Relaxed structures from a DFT study of these cases:
- a 2-atom Zn cluster on α-cristobalite SiO2(101) with 4.9 single silanols per nm²
- a single Zn adatom on α-cristobalite SiO2(101) with 4.9 single silanols per nm²
- a 3-atom Zn cluster on α-cristobalite SiO2(101) with 4.9 single silanols per nm²
- a 4-atom Zn cluster on α-cristobalite SiO2(101) with 4.9 single silanols per nm²
- a 5-atom Zn cluster on α-cristobalite SiO2(101) with 4.9 single silanols per nm²
- a 6-atom Zn cluster on α-cristobalite SiO2(101) with 4.9 single silanols per nm²

They can include metastable forms and reference structures, such as a clean host or a free molecule. Learned potentials proposed many of the starting structures, and made any amorphous part.

A slab (H16O64Si32Zn4), relaxed in r2SCAN+rVV10 with the first 40 atoms held:
116
Lattice="12.8567 0 0 -2.0524 12.6918 0 0 0 26.8" pbc="T T F"
H 7.08 2.814 2
H 3.353 5.987 2
H -0.375 9.16 2
H 8.755 12.333 2
H 1.73 0.184 2.474
H 10.859 3.357 2.474
H 7.132 6.53 2.474
H 3.405 9.703 2.474
O 5.86 1.102 3.332
O 2.133 4.275 3.332
O 11.262 7.448 3.332
O 7.535 10.621 3.332
Si 6.589 2.542 3.355
Si 2.862 5.715 3.355
Si -0.866 8.888 3.355
Si 8.264 12.061 3.355
Si 2.254 0.294 3.843
O 9.267 0.518 3.774
Si 11.383 3.467 3.843
O 5.539 3.691 3.774
Si 7.656 6.64 3.843
O 1.812 6.864 3.774
Si 3.929 9.813 3.843
O 10.941 10.037 3.774
O 0 2.816 3.898
O 9.129 5.989 3.898
O 5.402 9.162 3.898
O 1.675 12.335 3.898
Si 5.232 0.017 4.345
O 2.383 1.84 4.29
Si 1.505 3.19 4.345
O 11.512 5.013 4.29
Si 10.634 6.363 4.345
O 7.785 8.186 4.29
Si 6.907 9.536 4.345
O 4.058 11.359 4.29
O 7.806 2.578 4.414
O 4.078 5.75 4.414
O 0.351 8.923 4.414
O 9.48 12.096 4.414
Si 9.106 1.718 4.851
O 10.406 2.676 4.865
Si 5.38 4.894 4.851
O 6.681 5.849 4.863
Si 1.65 8.065 4.852
O 2.952 9.02 4.863
Si 10.778 11.237 4.85
O -0.775 12.191 4.864
O 5.228 0.646 5.835
O 1.527 3.831 5.824
O 10.648 7.008 5.824
O 6.939 10.181 5.82
O 8.923 1.131 6.345
O 1.457 7.481 6.346
O 10.565 10.654 6.339
O 5.209 4.328 6.356
O 5.465 8.527 7.222
Si 4.586 0.427 7.299
O 0.081 2.169 7.251
Si 0.86 3.588 7.269
O 9.21 5.35 7.256
Si 9.989 6.772 7.273
Si 6.262 9.937 7.257
O 1.744 11.707 7.315
O -0.16 4.797 7.601
O 8.97 7.973 7.621
O 5.244 11.147 7.583
O 3.597 1.652 7.659
Si 9.418 1.341 7.873
Si 5.686 4.557 7.885
Si 1.944 7.694 7.877
Si 11.07 10.856 7.865
O 10.887 0.73 8.119
O 3.418 7.078 8.106
O -0.325 10.209 8.063
O 9.528 2.909 8.234
O 7.151 3.934 8.158
O 2.069 9.26 8.245
O -1.64 12.421 8.231
O 5.813 6.123 8.258
O 5.775 0.443 8.401
Si 12.435 1.103 8.373
O 2.019 3.617 8.396
Si 8.709 4.289 8.378
O 11.156 6.792 8.393
Si 4.954 7.487 8.361
O 7.413 9.956 8.392
Si 1.2 10.616 8.392
Si -0.381 5.925 8.745
Si 5.041 12.262 8.737
O 8.368 0.561 8.828
Si 3.355 2.795 8.787
O 4.627 3.798 8.841
O 0.899 6.909 8.832
Si 8.74 9.108 8.759
O 10.016 10.099 8.831
O -0.206 1.755 9.848
O 5.151 8.194 9.818
O 8.953 4.93 9.857
O 1.286 11.212 9.894
H 0.677 1.661 10.23
O 3.011 2.17 10.241
H 9.865 4.902 10.183
O -0.747 5.219 10.167
O 8.388 8.429 10.193
O 4.75 11.536 10.167
H 6.001 8.041 10.253
H 5.039 10.622 10.28
H 2.152 11.31 10.305
H -0.27 4.42 10.411
H 8.915 7.685 10.496
H 3.708 1.729 10.751
Zn 6.587 2.516 11.2
Zn 6.5 5.124 11.636
Zn 5.508 0.389 12.331
Zn 8.087 0.779 12.487

A slab (H16O64Si32Zn4), relaxed in r2SCAN+rVV10 with the first 40 atoms held:
116
Lattice="12.8567 0 0 -2.0524 12.6918 0 0 0 26.8" pbc="T T F"
H 7.08 2.814 2
H 3.353 5.987 2
H -0.375 9.16 2
H 8.755 12.333 2
H 1.73 0.184 2.474
H 10.859 3.357 2.474
H 7.132 6.53 2.474
H 3.405 9.703 2.474
O 5.86 1.102 3.332
O 2.133 4.275 3.332
O 11.262 7.448 3.332
O 7.535 10.621 3.332
Si 6.589 2.542 3.355
Si 2.862 5.715 3.355
Si -0.866 8.888 3.355
Si 8.264 12.061 3.355
Si 2.254 0.294 3.843
O 9.267 0.518 3.774
Si 11.383 3.467 3.843
O 5.539 3.691 3.774
Si 7.656 6.64 3.843
O 1.812 6.864 3.774
Si 3.929 9.813 3.843
O 10.941 10.037 3.774
O 0 2.816 3.898
O 9.129 5.989 3.898
O 5.402 9.162 3.898
O 1.675 12.335 3.898
Si 5.232 0.017 4.345
O 2.383 1.84 4.29
Si 1.505 3.19 4.345
O 11.512 5.013 4.29
Si 10.634 6.363 4.345
O 7.785 8.186 4.29
Si 6.907 9.536 4.345
O 4.058 11.359 4.29
O 7.806 2.578 4.414
O 4.078 5.75 4.414
O 0.351 8.923 4.414
O 9.48 12.096 4.414
Si 9.105 1.717 4.85
O 10.405 2.676 4.864
Si 5.378 4.893 4.853
O 6.68 5.848 4.865
Si 1.647 8.064 4.853
O 2.954 9.015 4.865
Si 10.782 11.24 4.851
O -0.774 12.197 4.862
O 5.257 0.662 5.822
O 1.535 3.84 5.819
O 10.623 7.005 5.826
O 6.934 10.159 5.832
O 8.916 1.123 6.341
O 1.418 7.492 6.346
O 5.2 4.317 6.353
O 10.61 10.671 6.35
O 0.052 2.183 7.207
O 1.799 11.657 7.24
Si 4.599 0.402 7.268
Si 0.851 3.591 7.252
O 9.181 5.387 7.306
Si 9.978 6.804 7.289
O 5.462 8.533 7.277
Si 6.275 9.936 7.284
O 3.558 1.591 7.607
O -0.163 4.8 7.584
O 8.981 8.017 7.646
O 5.265 11.159 7.596
Si 9.401 1.342 7.871
Si 5.649 4.524 7.895
Si 1.923 7.67 7.874
Si -1.757 10.902 7.878
O 3.393 7.027 8.039
O 10.873 0.74 8.121
O -0.291 10.282 8.126
O 9.515 2.921 8.202
O 7.124 3.919 8.168
O -1.632 12.474 8.235
O 5.762 6.089 8.282
O 2.065 9.229 8.272
O 5.763 0.448 8.392
Si 12.417 1.14 8.353
O 2.005 3.588 8.385
Si 8.676 4.281 8.368
O 11.166 6.805 8.382
Si 4.914 7.464 8.361
O 7.423 9.956 8.42
Si 1.261 10.626 8.379
Si 3.323 2.723 8.743
Si -0.395 5.912 8.743
Si 5.029 12.272 8.749
O 8.351 0.582 8.837
O 4.595 3.722 8.822
O 0.894 6.883 8.845
Si 8.779 9.148 8.803
O 10.039 10.156 8.831
O -0.228 1.841 9.81
O 5.107 8.203 9.799
O 1.491 11.313 9.838
O 8.898 4.862 9.896
O -0.786 5.169 10.139
H 0.665 1.78 10.178
O 2.978 2.022 10.171
H 9.813 5.051 10.163
H 2.393 11.267 10.184
O 4.68 11.549 10.164
H -0.437 4.283 10.289
O 8.674 8.507 10.28
H 5.105 10.704 10.349
H 3.369 1.162 10.357
H 5.034 7.654 10.599
H 7.831 8.154 10.585
Zn 7.286 5.367 11.404
Zn 4.737 5.259 11.863
Zn 6.126 7.058 13.01
Zn 6.34 4.673 13.709

A slab (H16O64Si32Zn4), relaxed in r2SCAN+rVV10 with the first 40 atoms held:
116
Lattice="12.8567 0 0 -2.0524 12.6918 0 0 0 26.8" pbc="T T F"
H 7.08 2.814 2
H 3.353 5.987 2
H -0.375 9.16 2
H 8.755 12.333 2
H 1.73 0.184 2.474
H 10.859 3.357 2.474
H 7.132 6.53 2.474
H 3.405 9.703 2.474
O 5.86 1.102 3.332
O 2.133 4.275 3.332
O 11.262 7.448 3.332
O 7.535 10.621 3.332
Si 6.589 2.542 3.355
Si 2.862 5.715 3.355
Si -0.866 8.888 3.355
Si 8.264 12.061 3.355
Si 2.254 0.294 3.843
O 9.267 0.518 3.774
Si 11.383 3.467 3.843
O 5.539 3.691 3.774
Si 7.656 6.64 3.843
O 1.812 6.864 3.774
Si 3.929 9.813 3.843
O 10.941 10.037 3.774
O 0 2.816 3.898
O 9.129 5.989 3.898
O 5.402 9.162 3.898
O 1.675 12.335 3.898
Si 5.232 0.017 4.345
O 2.383 1.84 4.29
Si 1.505 3.19 4.345
O 11.512 5.013 4.29
Si 10.634 6.363 4.345
O 7.785 8.186 4.29
Si 6.907 9.536 4.345
O 4.058 11.359 4.29
O 7.806 2.578 4.414
O 4.078 5.75 4.414
O 0.351 8.923 4.414
O 9.48 12.096 4.414
Si 1.647 8.065 4.847
Si 9.105 1.72 4.855
O 10.408 2.674 4.862
Si 5.375 4.893 4.852
O 6.68 5.845 4.864
O 2.954 9.014 4.865
Si 10.782 11.24 4.853
O -0.774 12.195 4.861
O 5.262 0.656 5.824
O 1.546 3.836 5.819
O 10.645 6.992 5.831
O 6.936 10.146 5.838
O 1.407 7.491 6.337
O 8.917 1.154 6.357
O 5.162 4.33 6.352
O 10.611 10.68 6.356
O 0.089 2.15 7.2
O 1.812 11.633 7.23
Si 4.612 0.377 7.269
Si 0.874 3.564 7.252
O 9.21 5.334 7.273
Si 9.998 6.75 7.288
O 5.504 8.487 7.292
Si 6.301 9.899 7.298
O 3.564 1.556 7.616
O -0.153 4.76 7.59
O 8.997 7.961 7.646
O 5.285 11.112 7.626
Si 9.4 1.354 7.891
Si 5.65 4.499 7.885
Si 1.93 7.663 7.855
Si -1.758 10.891 7.888
O 3.396 7.011 8.004
O 10.879 0.752 8.115
O 7.125 3.887 8.077
O -0.285 10.277 8.122
O 9.506 2.917 8.286
O 5.749 6.051 8.328
O 2.067 9.213 8.276
O -1.642 12.456 8.274
O 5.777 0.411 8.389
Si 12.422 1.134 8.357
O 2.031 3.57 8.382
Si 8.655 4.286 8.383
O 11.178 6.742 8.396
Si 4.913 7.435 8.369
O 7.46 9.912 8.421
Si 1.267 10.614 8.375
Si -0.37 5.87 8.747
O 8.364 0.553 8.84
Si 3.338 2.69 8.75
O 4.622 3.673 8.827
O 0.908 6.867 8.834
Si 8.809 9.092 8.8
O 10.05 10.123 8.835
Si 5.045 12.243 8.76
O -0.227 1.866 9.803
O 5.06 8.185 9.805
O 1.5 11.302 9.833
O 8.755 4.952 9.862
H 0.661 1.799 10.178
O 2.985 1.988 10.176
H -0.457 4.189 10.222
O -0.627 5.138 10.177
H 9.633 5.072 10.241
H 2.404 11.256 10.175
O 4.692 11.537 10.183
H 3.353 1.114 10.345
O 8.716 8.436 10.271
H 8.193 7.636 10.376
H 5.133 10.704 10.382
H 4.766 7.699 10.59
Zn 2.335 5.881 11.246
Zn 4.781 5.072 11.702
Zn 3.765 7.021 13.101
Zn 2.947 4.639 13.431

A slab (H16O64Si32Zn4), relaxed in PBEsol with the first 40 atoms held:
116
Lattice="12.8567 0 0 -2.0524 12.6918 0 0 0 26.8" pbc="T T F"
H 7.08 2.814 2
H 3.353 5.987 2
H -0.375 9.16 2
H 8.755 12.333 2
H 1.73 0.184 2.474
H 10.859 3.357 2.474
H 7.132 6.53 2.474
H 3.405 9.703 2.474
O 5.86 1.102 3.332
O 2.133 4.275 3.332
O 11.262 7.448 3.332
O 7.535 10.621 3.332
Si 6.589 2.542 3.355
Si 2.862 5.715 3.355
Si -0.866 8.888 3.355
Si 8.264 12.061 3.355
Si 2.254 0.294 3.843
O 9.267 0.518 3.774
Si 11.383 3.467 3.843
O 5.539 3.691 3.774
Si 7.656 6.64 3.843
O 1.812 6.864 3.774
Si 3.929 9.813 3.843
O 10.941 10.037 3.774
O 0 2.816 3.898
O 9.129 5.989 3.898
O 5.402 9.162 3.898
O 1.675 12.335 3.898
Si 5.232 0.017 4.345
O 2.383 1.84 4.29
Si 1.505 3.19 4.345
O 11.512 5.013 4.29
Si 10.634 6.363 4.345
O 7.785 8.186 4.29
Si 6.907 9.536 4.345
O 4.058 11.359 4.29
O 7.806 2.578 4.414
O 4.078 5.75 4.414
O 0.351 8.923 4.414
O 9.48 12.096 4.414
Si 9.104 1.718 4.866
O 10.415 2.671 4.882
Si 5.383 4.894 4.862
O 6.688 5.85 4.88
Si 1.654 8.065 4.866
O 2.959 9.023 4.879
Si 10.78 11.236 4.87
O -0.769 12.194 4.88
O 5.24 0.657 5.835
O 10.669 6.986 5.842
O 6.943 10.189 5.825
O 1.52 3.794 5.851
O 8.865 1.168 6.375
O 5.202 4.339 6.378
O 1.48 7.497 6.378
O 10.584 10.674 6.382
O 5.488 8.5 7.224
Si 4.584 0.412 7.294
O 0.044 2.164 7.336
Si 0.869 3.565 7.315
O 9.243 5.279 7.264
Si 10.011 6.713 7.292
Si 6.271 9.925 7.268
O 1.731 11.69 7.277
O 3.567 1.628 7.645
O -0.13 4.801 7.643
O 8.969 7.91 7.624
O 5.235 11.122 7.605
Si 9.37 1.317 7.915
Si 5.693 4.557 7.914
Si 1.96 7.722 7.919
Si 11.053 10.853 7.934
O 10.838 0.664 8.077
O 7.155 3.914 8.175
O 3.434 7.104 8.189
O -0.325 10.24 8.169
O 5.827 6.119 8.319
O 2.079 9.287 8.304
O 5.758 0.438 8.413
Si 12.359 1.092 8.442
O 9.522 2.872 8.368
O 2.032 3.583 8.449
Si 8.709 4.273 8.434
O 11.158 6.738 8.441
Si 4.985 7.5 8.413
O 7.435 9.944 8.399
Si 1.216 10.655 8.432
O -1.695 12.412 8.364
Si 3.387 2.757 8.801
Si -0.346 5.917 8.809
Si 8.733 9.042 8.77
Si 5.002 12.225 8.78
O 8.339 0.522 8.888
O 4.636 3.788 8.874
O 0.913 6.937 8.883
O 10.018 10.027 8.879
O 8.925 4.995 9.891
O 5.24 8.232 9.859
O 1.404 11.327 9.905
O 12.561 1.665 9.952
H 12.339 2.593 10.144
O -0.649 5.195 10.245
H 6.176 8.204 10.161
O 8.322 8.313 10.18
H 2.33 11.424 10.207
O 4.622 11.473 10.182
O 3.3 2.11 10.296
H 9.826 4.924 10.263
H 8.664 7.408 10.312
H 4.907 10.542 10.267
H 2.723 1.335 10.42
H 0.103 5.04 10.869
Zn 2.945 5.582 11.398
Zn 6.28 2.452 11.646
Zn 1.533 3.605 12.494
Zn 4.121 3.604 12.689

A slab (H16O64Si32Zn4), relaxed in rev-vdW-DF2 with the first 40 atoms held:
116
Lattice="12.8567 0 0 -2.0524 12.6918 0 0 0 26.8" pbc="T T F"
H 7.08 2.814 2
H 3.353 5.987 2
H -0.375 9.16 2
H 8.755 12.333 2
H 1.73 0.184 2.474
H 10.859 3.357 2.474
H 7.132 6.53 2.474
H 3.405 9.703 2.474
O 5.86 1.102 3.332
O 2.133 4.275 3.332
O 11.262 7.448 3.332
O 7.535 10.621 3.332
Si 6.589 2.542 3.355
Si 2.862 5.715 3.355
Si -0.866 8.888 3.355
Si 8.264 12.061 3.355
Si 2.254 0.294 3.843
O 9.267 0.518 3.774
Si 11.383 3.467 3.843
O 5.539 3.691 3.774
Si 7.656 6.64 3.843
O 1.812 6.864 3.774
Si 3.929 9.813 3.843
O 10.941 10.037 3.774
O 0 2.816 3.898
O 9.129 5.989 3.898
O 5.402 9.162 3.898
O 1.675 12.335 3.898
Si 5.232 0.017 4.345
O 2.383 1.84 4.29
Si 1.505 3.19 4.345
O 11.512 5.013 4.29
Si 10.634 6.363 4.345
O 7.785 8.186 4.29
Si 6.907 9.536 4.345
O 4.058 11.359 4.29
O 7.806 2.578 4.414
O 4.078 5.75 4.414
O 0.351 8.923 4.414
O 9.48 12.096 4.414
Si 9.102 1.715 4.871
O 10.416 2.67 4.892
Si 5.38 4.889 4.869
O 6.689 5.849 4.89
Si 1.653 8.062 4.871
O 2.961 9.022 4.89
Si 10.779 11.234 4.875
O -0.767 12.194 4.891
O 5.24 0.665 5.836
O 1.528 3.811 5.849
O 10.666 6.997 5.842
O 6.944 10.196 5.827
O 8.851 1.145 6.372
O 5.187 4.311 6.376
O 1.464 7.474 6.377
O 10.571 10.652 6.38
O 5.502 8.491 7.229
Si 4.59 0.421 7.301
O 0.071 2.153 7.323
Si 0.876 3.57 7.313
O 9.254 5.273 7.269
Si 10.007 6.72 7.295
Si 6.272 9.928 7.273
O 1.755 11.684 7.293
O -0.147 4.792 7.643
O 8.953 7.91 7.637
O 5.224 11.117 7.617
O 3.56 1.63 7.655
Si 9.395 1.29 7.902
Si 5.708 4.52 7.907
Si 1.979 7.69 7.911
Si 11.077 10.827 7.923
O 10.866 0.621 8.026
O 7.171 3.854 8.131
O 3.452 7.045 8.145
O -0.302 10.188 8.123
O 9.57 2.85 8.348
O 5.872 6.09 8.294
O 2.121 9.259 8.293
O -1.644 12.392 8.345
O 5.772 0.459 8.418
Si 12.384 1.062 8.414
Si 8.72 4.237 8.417
O 11.159 6.755 8.445
Si 5.001 7.459 8.393
O 7.435 9.954 8.412
Si 1.234 10.619 8.421
O 2.036 3.602 8.456
Si 3.385 2.76 8.821
Si -0.349 5.918 8.808
Si 8.737 9.051 8.784
Si 5.009 12.233 8.79
O 8.369 0.508 8.894
O 4.649 3.779 8.891
O 0.93 6.917 8.893
O 10.036 10.023 8.887
O 12.553 1.635 9.934
O 8.896 4.941 9.892
O 5.212 8.168 9.861
O 1.367 11.271 9.913
H 12.263 2.54 10.137
O -0.666 5.19 10.245
H 6.129 8.132 10.206
O 8.338 8.337 10.209
O 4.631 11.497 10.205
O 3.278 2.1 10.311
H 9.776 4.854 10.303
H 4.942 10.581 10.326
H 2.273 11.379 10.26
H 2.676 1.344 10.427
H 8.72 7.458 10.385
H 0.063 5.062 10.892
Zn 3.101 5.806 11.559
Zn 6.537 2.457 11.686
Zn 1.507 3.68 12.593
Zn 4.23 3.649 12.935

A slab (H16O64Si32Zn4), relaxed in PBEsol with the first 40 atoms held:
116
Lattice="12.8567 0 0 -2.0524 12.6918 0 0 0 26.8" pbc="T T F"
H 7.08 2.814 2
H 3.353 5.987 2
H -0.375 9.16 2
H 8.755 12.333 2
H 1.73 0.184 2.474
H 10.859 3.357 2.474
H 7.132 6.53 2.474
H 3.405 9.703 2.474
O 5.86 1.102 3.332
O 2.133 4.275 3.332
O 11.262 7.448 3.332
O 7.535 10.621 3.332
Si 6.589 2.542 3.355
Si 2.862 5.715 3.355
Si -0.866 8.888 3.355
Si 8.264 12.061 3.355
Si 2.254 0.294 3.843
O 9.267 0.518 3.774
Si 11.383 3.467 3.843
O 5.539 3.691 3.774
Si 7.656 6.64 3.843
O 1.812 6.864 3.774
Si 3.929 9.813 3.843
O 10.941 10.037 3.774
O 0 2.816 3.898
O 9.129 5.989 3.898
O 5.402 9.162 3.898
O 1.675 12.335 3.898
Si 5.232 0.017 4.345
O 2.383 1.84 4.29
Si 1.505 3.19 4.345
O 11.512 5.013 4.29
Si 10.634 6.363 4.345
O 7.785 8.186 4.29
Si 6.907 9.536 4.345
O 4.058 11.359 4.29
O 7.806 2.578 4.414
O 4.078 5.75 4.414
O 0.351 8.923 4.414
O 9.48 12.096 4.414
Si 9.107 1.715 4.865
O 10.41 2.678 4.881
Si 5.381 4.891 4.871
O 6.687 5.849 4.881
Si 1.648 8.063 4.867
O 2.961 9.015 4.882
Si 10.786 11.24 4.863
O -0.768 12.2 4.878
O 5.262 0.665 5.828
O 1.545 3.844 5.824
O 10.609 6.999 5.84
O 6.938 10.144 5.848
O 8.923 1.117 6.365
O 5.207 4.341 6.394
O 1.404 7.509 6.374
O 10.624 10.688 6.378
O 0.021 2.199 7.21
Si 4.599 0.403 7.277
Si 0.842 3.6 7.256
O 9.148 5.403 7.349
Si 9.963 6.815 7.313
O 5.444 8.528 7.316
Si 6.272 9.927 7.306
O 1.8 11.65 7.255
O 3.546 1.595 7.601
O -0.17 4.823 7.569
O 5.256 11.162 7.594
O 8.976 8.045 7.675
Si 9.388 1.346 7.908
Si 1.898 7.681 7.917
Si -1.761 10.94 7.917
Si 5.631 4.537 7.956
O 3.368 7.026 8.084
O 10.866 0.755 8.2
O 9.499 2.929 8.234
O -0.297 10.315 8.21
O 7.107 3.933 8.264
O 2.05 9.238 8.344
O -1.623 12.515 8.278
O 5.761 0.469 8.41
Si 12.413 1.181 8.399
O 1.991 3.6 8.405
Si 8.669 4.298 8.437
O 5.736 6.099 8.384
O 11.157 6.823 8.409
Si 4.885 7.481 8.428
Si 1.265 10.655 8.437
O 7.406 9.966 8.465
Si 3.302 2.709 8.762
Si -0.415 5.904 8.76
Si 8.778 9.17 8.848
Si 5.015 12.262 8.766
O 8.343 0.573 8.885
O 4.573 3.715 8.878
O 0.875 6.881 8.899
O 10.023 10.206 8.872
O -0.188 1.916 9.843
O 5.05 8.258 9.859
O 1.544 11.379 9.88
O 8.964 4.858 9.965
O 12.019 5.109 10.133
H 0.742 1.868 10.156
O 2.916 1.965 10.169
H -0.516 4.188 10.217
H 9.918 5.007 10.178
H 2.484 11.36 10.166
O 4.623 11.507 10.167
H 3.243 1.051 10.283
O 8.713 8.552 10.341
H 4.979 10.605 10.289
H 5.064 7.703 10.677
H 7.897 8.123 10.667
Zn 7.451 5.541 11.563
Zn 4.886 5.525 12.058
Zn 6.314 7.438 12.999
Zn 6.508 5.129 13.957

A slab (H16O64Si32Zn4), relaxed in rev-vdW-DF2 with the first 40 atoms held:
116
Lattice="12.8567 0 0 -2.0524 12.6918 0 0 0 26.8" pbc="T T F"
H 7.08 2.814 2
H 3.353 5.987 2
H -0.375 9.16 2
H 8.755 12.333 2
H 1.73 0.184 2.474
H 10.859 3.357 2.474
H 7.132 6.53 2.474
H 3.405 9.703 2.474
O 5.86 1.102 3.332
O 2.133 4.275 3.332
O 11.262 7.448 3.332
O 7.535 10.621 3.332
Si 6.589 2.542 3.355
Si 2.862 5.715 3.355
Si -0.866 8.888 3.355
Si 8.264 12.061 3.355
Si 2.254 0.294 3.843
O 9.267 0.518 3.774
Si 11.383 3.467 3.843
O 5.539 3.691 3.774
Si 7.656 6.64 3.843
O 1.812 6.864 3.774
Si 3.929 9.813 3.843
O 10.941 10.037 3.774
O 0 2.816 3.898
O 9.129 5.989 3.898
O 5.402 9.162 3.898
O 1.675 12.335 3.898
Si 5.232 0.017 4.345
O 2.383 1.84 4.29
Si 1.505 3.19 4.345
O 11.512 5.013 4.29
Si 10.634 6.363 4.345
O 7.785 8.186 4.29
Si 6.907 9.536 4.345
O 4.058 11.359 4.29
O 7.806 2.578 4.414
O 4.078 5.75 4.414
O 0.351 8.923 4.414
O 9.48 12.096 4.414
Si 9.106 1.713 4.87
O 10.413 2.677 4.891
Si 5.38 4.889 4.873
O 6.688 5.85 4.893
Si 1.647 8.06 4.871
O 2.962 9.016 4.892
Si 10.784 11.236 4.869
O -0.766 12.198 4.888
O 5.262 0.668 5.833
O 1.541 3.847 5.829
O 10.618 7.013 5.838
O 6.94 10.162 5.846
O 8.908 1.103 6.365
O 5.188 4.312 6.385
O 1.403 7.481 6.371
O 10.606 10.658 6.376
O 0.058 2.174 7.231
Si 4.601 0.401 7.286
Si 0.852 3.595 7.271
O 9.189 5.374 7.331
Si 9.975 6.805 7.313
O 5.477 8.51 7.307
Si 6.277 9.932 7.307
O 1.81 11.64 7.263
O 3.54 1.587 7.622
O -0.179 4.803 7.602
O 5.244 11.151 7.615
O 8.96 8.017 7.682
Si 9.416 1.321 7.901
Si 5.666 4.5 7.934
Si 1.933 7.648 7.904
Si -1.741 10.888 7.91
O 3.403 6.974 8.046
O 10.891 0.688 8.141
O 9.562 2.904 8.232
O 7.142 3.87 8.187
O -0.275 10.236 8.154
O 2.109 9.211 8.315
O -1.58 12.466 8.268
O 5.763 0.467 8.426
Si 12.434 1.123 8.389
O 2.009 3.61 8.419
Si 8.698 4.264 8.42
O 5.795 6.067 8.355
O 11.173 6.833 8.413
Si 4.92 7.439 8.398
Si 1.279 10.607 8.419
O 7.418 9.975 8.464
Si 3.319 2.714 8.781
Si -0.402 5.91 8.781
Si 5.026 12.266 8.785
O 8.366 0.566 8.89
O 4.61 3.701 8.886
O 0.909 6.87 8.904
Si 8.777 9.152 8.854
O 10.049 10.161 8.885
O 5.076 8.195 9.849
O -0.221 1.828 9.86
O 8.908 4.837 9.949
O 1.501 11.303 9.889
H 0.686 1.771 10.222
O 2.947 1.993 10.208
H 9.837 5.007 10.221
O -0.811 5.157 10.182
H 2.419 11.267 10.227
O 4.653 11.531 10.205
H -0.467 4.255 10.318
O 8.681 8.525 10.349
H 3.317 1.106 10.369
H 5.072 10.668 10.378
H 7.857 8.085 10.62
H 4.933 7.654 10.655
Zn 7.129 5.351 11.719
Zn 4.417 5.402 12.133
Zn 5.953 7.361 13.194
Zn 6.032 4.922 14.185

A slab (H16O64Si32Zn5), relaxed in r2SCAN+rVV10 with the first 40 atoms held:
117
Lattice="12.8567 0 0 -2.0524 12.6918 0 0 0 26.8" pbc="T T F"
H 7.08 2.814 2
H 3.353 5.987 2
H -0.375 9.16 2
H 8.755 12.333 2
H 1.73 0.184 2.474
H 10.859 3.357 2.474
H 7.132 6.53 2.474
H 3.405 9.703 2.474
O 5.86 1.102 3.332
O 2.133 4.275 3.332
O 11.262 7.448 3.332
O 7.535 10.621 3.332
Si 6.589 2.542 3.355
Si 2.862 5.715 3.355
Si -0.866 8.888 3.355
Si 8.264 12.061 3.355
Si 2.254 0.294 3.843
O 9.267 0.518 3.774
Si 11.383 3.467 3.843
O 5.539 3.691 3.774
Si 7.656 6.64 3.843
O 1.812 6.864 3.774
Si 3.929 9.813 3.843
O 10.941 10.037 3.774
O 0 2.816 3.898
O 9.129 5.989 3.898
O 5.402 9.162 3.898
O 1.675 12.335 3.898
Si 5.232 0.017 4.345
O 2.383 1.84 4.29
Si 1.505 3.19 4.345
O 11.512 5.013 4.29
Si 10.634 6.363 4.345
O 7.785 8.186 4.29
Si 6.907 9.536 4.345
O 4.058 11.359 4.29
O 7.806 2.578 4.414
O 4.078 5.75 4.414
O 0.351 8.923 4.414
O 9.48 12.096 4.414
Si 5.374 4.891 4.846
Si 9.104 1.719 4.854
O 10.408 2.672 4.864
O 6.68 5.843 4.867
Si 1.654 8.067 4.85
O 2.954 9.023 4.864
Si 10.78 11.239 4.855
O -0.774 12.193 4.863
O 5.261 0.666 5.82
O 1.537 3.828 5.823
O 10.636 6.979 5.841
O 6.93 10.176 5.824
O 5.133 4.3 6.328
O 8.903 1.152 6.354
O 1.49 7.495 6.353
O 10.596 10.674 6.358
O 0.091 2.149 7.23
O 1.776 11.666 7.216
Si 4.599 0.397 7.261
Si 0.871 3.567 7.263
O 9.23 5.316 7.307
Si 10.011 6.735 7.311
O 5.533 8.477 7.253
Si 6.287 9.912 7.275
O 3.565 1.586 7.611
O -0.151 4.771 7.595
O 5.247 11.098 7.623
O 9.012 7.947 7.682
Si 5.659 4.472 7.845
Si 9.39 1.339 7.888
Si 1.986 7.705 7.88
Si 11.088 10.878 7.889
O 7.12 3.814 8.002
O 10.868 0.726 8.09
O 3.455 7.089 8.134
O -0.292 10.267 8.111
O 5.81 6.03 8.239
O 9.497 2.894 8.309
O 2.09 9.266 8.274
O -1.654 12.442 8.281
O 5.761 0.416 8.385
Si 12.404 1.119 8.366
O 2.033 3.588 8.389
Si 8.63 4.258 8.379
O 11.204 6.742 8.407
Si 5.012 7.428 8.377
O 7.453 9.945 8.39
Si 1.253 10.643 8.366
Si -0.317 5.899 8.744
O 8.356 0.528 8.834
Si 3.341 2.713 8.754
O 4.621 3.704 8.824
O 0.941 6.91 8.822
Si 8.774 9.102 8.799
O 10.051 10.094 8.848
Si 5.022 12.239 8.753
O 12.555 1.826 9.826
O 8.762 4.973 9.826
O 1.47 11.351 9.819
O 5.249 8.064 9.859
H 0.589 1.863 10.196
O 3.012 2.013 10.184
O -0.404 5.205 10.211
H 6.162 8.048 10.185
O 8.388 8.483 10.247
H 2.363 11.279 10.185
O 4.653 11.551 10.183
H 3.341 1.119 10.329
H 12.061 4.327 10.281
H 5.128 10.754 10.437
H 8.117 4.794 10.522
H 9.041 7.959 10.74
Zn -0.571 8.689 11.292
Zn 5.531 5.055 11.509
Zn 2.922 5.687 11.59
Zn 10.86 6.681 12.336
Zn 0.621 6.591 12.39
